DFT results

DFT-LDA run on Cs2MoOCl5 (space group I4mm) finished: total magnetic moment per atom = 0.11 Bohr magnetons per atom